Compound & Space group & Method & Result \\
\hline
orthorhombic Ca$_{3}$Pt$_{3}$CuAs$_{4}$ & Pmmm & r2SCAN & plasma frequency ω$_{p}$ 3.46 eV; root-mean-square Fermi velocity 6.23 ×10⁵ m/s; figure of merit ρ$_{0λ}$ 27.7 ×10⁻¹⁶ Ω m²; lowest Drude plasma frequency 3.27 eV; largest principal value of ω$_{p}$ 3.80 eV; resistivity scaling figure of merit ρλ for the best axis 23.0 ×10⁻¹⁶ Ω m² \\
orthorhombic La$_{3}$Rh$_{2}$Pt$_{2}$Ge$_{4}$ & Immm & r2SCAN & product of resistivity and electron mean free path along the least favourable axis 38.0 ×10⁻¹⁶ Ω m² \\